r²SCAN run on one extra H2O molecule (intact or dissociated into two OH groups) in amorphous In-Ga-Zn-O (In:Ga:Zn = 1:1:2) (remark: a learned potential made the glass; not checked against measurements, and a related check on crystals missed) finished: standard deviation over sites beside voids of the energy as two hydroxyls less that as the whole molecule = 0.27 eV